| crystal | symmetry | case | functional | remark | result | observed |
|---|---|---|---|---|---|---|
| cubic Cs₂NbI₆ | Fm-3m | ε_biax = +2.4% in the (110) plane, all other strains zero | DFT-PBEsol | doubtful: a missing or small moment may come from starting with too little spin, or none | mean density of states in a window of roughly ±0.2 eV centred on E_F 1.046 states/eV per atom | - |
| RuO4 | C2/c | - | PET-MAD-S 1.6+D3(BJ) (machine-learned potential) | - | atomic volume 15.2 A^3/atom | - |
| MgGa2SSe3 | P1 | - | DFT-HSE06 | - | atomic volume 24.8 A^3/atom | - |
| trigonal B₂PAs | P3m1 | (0001)-plane biaxial strain: -2.4% | DFT-PBEsol | - | energy relative to the unstrained structure 20.55 meV atom⁻¹; mean biaxial stress (tension positive) -11.34 GPa | - |
| monoclinic Na₂VS₂F | C2/m | external pressure of 16 GPa | DFT-r2SCAN | - | net magnetization 0.00 μ_B/atom | - |
| orthorhombic MgHgZn₂Te₄ | Amm2 | (010)-plane biaxial strain: +1% | DFT-HSE06 | - | maximum distance from Mg to its first-shell neighbors 2.801 angstrom; out-of-plane strain normal to (010) -0.786 % | - |
| orthorhombic Ti₃SiGe | Cmcm | - | r2SCAN+SOC | - | mean density of states in a window of roughly ±0.2 eV centred on E_F 0.786 states/eV per atom | - |
| hexagonal CrW₃C₂N₂ | P-6m2 | - | MACE-MPA-0 (machine-learned potential) | - | arithmetic mean of the Voigt and Reuss shear moduli 176.4 GPa; E_Hill 464.7 GPa; C11 650.9 GPa; C12 312.3 GPa; C13 291.0 GPa; C33 730.6 GPa | - |
| Pt2Cu3Ga2 | R3m | - | DFT-PBEsol | - | atomic volume 13.6 A^3/atom | - |
| cubic RuNiPtIn | F-43m | - | DFT-PBEsol | - | enthalpy of formation 0.10 eV/atom | - |
| hexagonal AgAlO₂ | P6₃/mmc | - | DFT-HSE06 | - | theoretical smallest valence-to-conduction band gap at the same k-point 4.207 eV | - |
| Na2MnSnS4 | I-4 | on the lattice of Na2MnSnSe4 | DD-PBE0 | - | theoretical band-gap energy 2.79 eV | unstrained NaSn0.5Mn0.5S2 (alloy, trigonal, R-3m): band gap 0.7 eV |